Simulation summary

Ga4Al2As3NP2 [C2] by PBEsol+D3(BJ) (remark: doubtful: it includes the strain energy of another functional's geometry) → energy of mixing from Ga2AlAs2P and Ga2AlN2P in the I-4m2 structure 44.44 meV/atom